| Crystal | Theory | Remark | Result |
|---|---|---|---|
| Ge₉Sb₁₆Se₇₅ glass | r2SCAN+rVV10 | a learned potential made the glass | density 4.657 g/cm³; Young's modulus 16.2 GPa; mean coordination 2.39; mean bond length 2.489 Å; formation energy -0.0915 eV/atom |
| Si₀.₅₅B₀.₂₄Ti₀.₂₁O₁.₈₈ glass | r2SCAN+rVV10 | a learned potential made the glass | density 2.365 g/cm³; Young's modulus 51.1 GPa; mean coordination of the cations 3.84; mean bond length 1.621 Å; formation energy -2.92 eV/atom |
| amorphous 63.4HfO2-16.1SiO2-7.5Ta2O5-12.9TiO2 (mol%) | r2SCAN+rVV10 | a learned potential made the glass | density 7.416 g/cm³; Young's modulus 123 GPa; mean coordination of the cations 5.77; mean bond length 2.015 Å; formation energy -3.44 eV/atom |
| Hf₀.₆Si₀.₄O₂ glass | r2SCAN+rVV10 | a learned potential made the glass | density 6.332 g/cm³; Young's modulus 102 GPa; mean coordination of the cations 5.30; mean bond length 1.955 Å; formation energy -3.37 eV/atom |
| amorphous Al42La36Hf11Ti11 oxide | r2SCAN+rVV10 | a learned potential made the glass | density 5.229 g/cm³; Young's modulus 101 GPa; mean coordination of the cations 5.60; mean bond length 2.163 Å; formation energy -3.51 eV/atom |
| amorphous Al56Si44 oxynitride with 10% N | a learned potential | - | density 2.673 g/cm³; number density 79.60 atoms/nm³; mean coordination of the cations 4.195 |
| Zn₀.₅₇Sn₀.₂₅Si₀.₁₈O₁.₄₃ glass | r2SCAN+rVV10 | a learned potential made the glass | density 5.217 g/cm³; Young's modulus 90.8 GPa; mean coordination of the cations 4.60; mean bond length 1.957 Å; formation energy -1.92 eV/atom |
| Al₀.₇₈Sr₀.₂₂O₁.₃₉ glass | r2SCAN+rVV10 | a learned potential made the glass | density 3.407 g/cm³; Young's modulus 105 GPa; mean coordination of the cations 4.87; mean bond length 2.045 Å; formation energy -3.25 eV/atom |
| Sn₀.₇₈Ge₀.₂₂O₂ glass | r2SCAN+rVV10 | a learned potential made the glass | density 6.157 g/cm³; Young's modulus 107 GPa; mean coordination of the cations 5.65; mean bond length 2.023 Å; formation energy -1.71 eV/atom |
| Ge₂₆Se₇₄ glass | a learned potential | - | density 3.871 g/cm³; number density 30.15 atoms/nm³; mean coordination 2.527 |
| Al₀.₄₈Sc₀.₂₉Si₀.₂₃O₁.₆₁₅ glass | a learned potential | - | density 3.000 g/cm³; number density 81.05 atoms/nm³; mean coordination of the cations 4.721 |
| amorphous Co66B24C10 | r2SCAN meta-GGA | a learned potential made the glass | density 7.913 g/cm³; mean coordination 11.3; mean bond length 2.317 Å; formation energy 0.0992 eV/atom |
| amorphous Ge39Te39S22 | r2SCAN+rVV10 | a learned potential made the glass | density 4.741 g/cm³; Young's modulus 26.0 GPa; mean coordination 2.76; mean bond length 2.524 Å; formation energy -0.0461 eV/atom |
| Ge₈Si₁₂Te₈₀ glass | r2SCAN+rVV10 | a learned potential made the glass | density 5.152 g/cm³; Young's modulus 18.1 GPa; mean coordination 2.47; mean bond length 2.663 Å; formation energy 0.0633 eV/atom |
| As₂₄Ge₁₅Se₂₃Te₃₈ glass | r2SCAN+rVV10 | a learned potential made the glass | density 4.983 g/cm³; Young's modulus 18.2 GPa; mean coordination 2.57; mean bond length 2.554 Å; formation energy 0.00366 eV/atom |
| Sn₀.₆₃Al₀.₃₇O₁.₈₁₅ glass | r2SCAN+rVV10 | a learned potential made the glass | density 5.582 g/cm³; Young's modulus 137 GPa; mean coordination of the cations 5.45; mean bond length 1.987 Å; formation energy -2.22 eV/atom |
| Ta₀.₇₂Si₀.₂Ti₀.₀₈O₂.₃₆ glass | r2SCAN+rVV10 | a learned potential made the glass | density 6.127 g/cm³; Young's modulus 88.4 GPa; mean coordination of the cations 5.18; mean bond length 1.890 Å; formation energy -3.03 eV/atom |
| In₀.₄₈Sn₀.₂₆Zn₀.₂₆O₁.₅ glass | r2SCAN+rVV10 | a learned potential made the glass | density 6.667 g/cm³; Young's modulus 119 GPa; mean coordination of the cations 5.49; mean bond length 2.107 Å; formation energy -1.74 eV/atom |
| Al₀.₃₅Zn₀.₃₅In₀.₃O₁.₃₂₅ glass | r2SCAN+rVV10 | a learned potential made the glass | density 5.179 g/cm³; Young's modulus 115 GPa; mean coordination of the cations 4.67; mean bond length 1.981 Å; formation energy -2.25 eV/atom |
| Si₀.₇₁Ge₀.₁₇Al₀.₁₂O₁.₉₄ glass | r2SCAN+rVV10 | a learned potential made the glass | density 2.563 g/cm³; Young's modulus 66.1 GPa; mean coordination of the cations 4.02; mean bond length 1.657 Å; formation energy -2.75 eV/atom |
| Zr₀.₆₈Hf₀.₁₆Y₀.₁₆O₁.₉₂ glass | r2SCAN+rVV10 | a learned potential made the glass | density 6.110 g/cm³; Young's modulus 139 GPa; mean coordination of the cations 6.54; mean bond length 2.158 Å; formation energy -3.71 eV/atom |
| amorphous Hf56Ti24Sr20 oxide | r2SCAN+rVV10 | a learned potential made the glass | density 6.991 g/cm³; Young's modulus 112 GPa; mean coordination of the cations 6.18; mean bond length 2.177 Å; formation energy -3.59 eV/atom |
| S₀.₇As₀.₃ glass | r2SCAN+rVV10 | a learned potential made the glass | density 2.779 g/cm³; Young's modulus 12.1 GPa; mean coordination 2.29; mean bond length 2.232 Å; formation energy -0.0236 eV/atom |
| amorphous As21S79 | r2SCAN+rVV10 | a learned potential made the glass | density 2.524 g/cm³; Young's modulus 10.4 GPa; mean coordination 2.21; mean bond length 2.184 Å; formation energy 0.00906 eV/atom |
| amorphous As26Te40Se34 | r2SCAN+rVV10 | a learned potential made the glass | density 5.029 g/cm³; Young's modulus 16.8 GPa; mean coordination 2.34; mean bond length 2.583 Å; formation energy 0.0513 eV/atom |
| Hf₀.₆₈Lu₀.₃₂O₁.₈₄ glass | r2SCAN+rVV10 | a learned potential made the glass | density 9.434 g/cm³; Young's modulus 133 GPa; mean coordination of the cations 6.29; mean bond length 2.147 Å; formation energy -3.75 eV/atom |
| amorphous Al55Ti30Y15 oxide | r2SCAN+rVV10 | a learned potential made the glass | density 3.788 g/cm³; Young's modulus 136 GPa; mean coordination of the cations 5.22; mean bond length 1.951 Å; formation energy -3.36 eV/atom |
| Ag₅S₇₄Sb₂₁ glass | r2SCAN+rVV10 | a learned potential made the glass | density 3.445 g/cm³; Young's modulus 17.4 GPa; mean bond length 2.380 Å; formation energy -0.0479 eV/atom |
| Y₀.₅₁Si₀.₄₉O₁.₇₄₅ glass | r2SCAN+rVV10 | a learned potential made the glass | density 3.978 g/cm³; Young's modulus 101 GPa; mean coordination of the cations 5.33; mean bond length 2.066 Å; formation energy -3.44 eV/atom |
| amorphous Mo72Ti16Si12 | r2SCAN meta-GGA | a learned potential made the glass | density 8.455 g/cm³; mean coordination 12.7; mean bond length 2.856 Å; formation energy 0.0576 eV/atom |
| Nb₀.₅₃Ti₀.₄₇O₂.₂₆₅ glass | r2SCAN+rVV10 | a learned potential made the glass | density 4.227 g/cm³; Young's modulus 91.4 GPa; mean coordination of the cations 5.67; mean bond length 1.952 Å; formation energy -3.03 eV/atom |
| In₀.₃₃Ga₀.₂₉Zn₀.₂₁Sn₀.₁₇O₁.₄₈ glass | r2SCAN+rVV10 | a learned potential made the glass | density 6.160 g/cm³; Young's modulus 108 GPa; mean coordination of the cations 5.15; mean bond length 2.044 Å; formation energy -1.80 eV/atom |